At the DFT-r2SCAN level, Co3NiB4 [#8] shows an average distance d_avg from Ni to the 7 nearest atoms of 2.126 Å and an average distance d_avg from Co to the 7 nearest atoms of 2.105 Å.